compound  space group  functional  formation enthalpy [eV per atom]
NiZr12Sn3O32  I-42m  r²SCAN  -3.1